DFT results

According to transition-state theory on HSE06-D3(BJ)//r²SCAN+rVV10, the reaction O-H* + CoCp(CO)2 → O-Co(CO)2* + CpH (first ligand exchange) on monoclinic HfO₂(-111) ALD starting surface with 2.3 terminal hydroxyls and 2.3 bridging hydroxyls (OH) per nm² (1.31 nm² slab cell) (remark: r2SCAN+rVV10 missed its lab check on barriers; a spin crossing wasn't calculated; its electronic state is in doubt; the barrier may be largely the molecule's release from another site; the products lie above the transition state; this method's largest rise lies between other states) has a base-10 logarithm of the rate constant (s⁻¹) at 100 °C, with the adsorbed state as the initial state of -1.3, a base-10 logarithm of the rate constant (s⁻¹) at 200 °C, with the adsorbed state as the initial state of 1.8, a base-10 logarithm of the rate constant (s⁻¹) at 300 °C, with the adsorbed state as the initial state of 3.9 and a base-10 logarithm of the rate constant (s⁻¹) at 400 °C, with the adsorbed state as the initial state of 5.3.